r²SCAN+U run on wurtzite MnO in P63mc finished: mh* (ab plane) = 1.8 m₀, hole effective mass along [001] = 21 m₀
HSE run on Rb2Pt(OH)6 in P-3 finished: computed min. direct gap = 4.66 eV, bandgap calculated with spin–orbit coupling (SOC) = 4.65 eV, computed direct band gap with SOC = 4.65 eV
r²SCAN run on ZrRuP in Pnma finished: Zr 4d partial density of states at the Fermi level per eV per Zr atom = 0.71, Ru 4d partial density of states at the Fermi level per eV per Ru atom = 0.80, P 3p partial density of states at the Fermi level per eV per P atom = 0.16
r²SCAN run on Nb2Ni2Sn in Cmmm finished: shear modulus = 70.2 GPa, elastic modulus (E) = 185 GPa, Poisson's coefficient ν = 0.32, crystallographic density Dx = 9.06 g/cm^3, inverse volume compressibility = 170 GPa, universal anisotropic index = 0.32
r²SCAN run on Co6CuGa5 in Immm (remark: metallic, and in good metals electrons carry most of the heat) finished: B/G = 1.79, longitudinal speed of sound = 5.52 km/s, transverse acoustic velocity = 3.12 km/s, mean sound velocity vm = 3.47 km/s, θD = 456 K, κ_min = 1.3 W/mK
r²SCAN run on RbKPdH2 in I4mm finished: energy spacing of the two uppermost valence bands = 0.65 eV
r²SCAN run on LaAg5Se4 in Immm finished: R at λ = 450 nm = 32 %, R at λ = 550 nm = 29 %, R at λ = 633 nm = 28 %, R at λ = 650 nm = 28 %
r²SCAN+U run on NiScF5 in C2/c finished: conduction-band effective mass = 13.00 m₀
r²SCAN run on TaCo2Ir in P4/mmm finished: absolute local spin moment on Ta including SOC = 0.23 Bohr magnetons, absolute local spin moment on Co including SOC = 1.03 Bohr magnetons, net spin magnetisation including spin-orbit coupling = 1.61 μB per formula unit
r²SCAN+rVV10 shifted to the HSE06 gap run on Cs2CaCl3F in Immm finished: RI at 589 nm (along a) = 1.62, refractive index along the b axis at 589 nm = 1.64, nc(589 nm) = 1.64
r²SCAN+rVV10 run on Cs4OBrF in P21/m finished: energy spacing of the two uppermost valence bands = 0.00 eV
r²SCAN+U run on Sr2FeRhO6 in Fm-3m finished: principal component of the electric field gradient at the strontium site = 0.00 ×10²¹ V/m², principal component of the electric field gradient at the iron site = 0.00 ×10²¹ V/m², principal component of the electric field gradient at the rhodium site = 0.00 ×10²¹ V/m², principal component of the electric field gradient at the oxygen site = 9.42 ×10²¹ V/m², EFG asymmetry parameter η at the O site = 0.00, O quadrupolar coupling constant CQ (absolute value) = 5.83 MHz